| Formula | Symmetry | System | Method | Relative contribution of four-phonon processes to the scattering of heat-carrying modes at 300 K, from the Boltzmann transport equation with HSE06 [%] | MFP below which phonons contribute 50% of κ_lat at 300 K (HSE06, BTE) [nm] |
|---|---|---|---|---|---|
| CdZnSn2As4 | I-4 | temperature: 300 | DFT-HSE06 | 11.6 | 304.0 |